{"formula": "KCdSb", "sg": "Pnma", "xc": "r2SCAN+rVV10", "magnetic moment [μB per atom]": 0.00}
{"formula": "HfHg3Cl6", "sg": "R-3, no. 148", "xc": "HSE06+D3", "magnetic moment [μB per atom]": 0.00}
{"formula": "Zn2TaN3", "sg": "Cmc21", "xc": "r2SCAN meta-GGA", "magnetic moment [μB per atom]": 0.00}
{"formula": "Al2Bi2SrO7", "sg": "I4/mmm, no. 139", "xc": "r2SCAN meta-GGA", "magnetic moment [μB per atom]": 0.00}
{"formula": "Pb2ScSbO6", "sg": "R3", "xc": "HSE06 hybrid DFT", "magnetic moment [μB per atom]": 0.00}
{"formula": "ordered Hf0.5Zr0.5F4", "sg": "P-4, no. 81", "xc": "r2SCAN meta-GGA", "magnetic moment [μB per atom]": 0.00}
{"formula": "cobalt oxide hydroxide (CoO(OH))", "sg": "R3m, no. 160", "xc": "r2SCAN+rVV10", "magnetic moment [μB per atom]": 0.00}
{"formula": "Os2BeSi", "sg": "Fm-3m", "xc": "r2SCAN meta-GGA", "magnetic moment [μB per atom]": 0.00}
{"formula": "SrPd2Si2", "sg": "P4/nmm", "xc": "DFT (PBEsol)", "magnetic moment [μB per atom]": 0.00}
{"formula": "Rh2Sn3", "sg": "P-3m1", "xc": "r2SCAN meta-GGA", "magnetic moment [μB per atom]": 0.00}
{"formula": "VNa3O3Se", "sg": "R3c, no. 161", "xc": "r2SCAN+rVV10", "magnetic moment [μB per atom]": 0.00}
{"formula": "ZnAu2O4", "sg": "P21/c", "xc": "r2SCAN meta-GGA", "magnetic moment [μB per atom]": 0.00}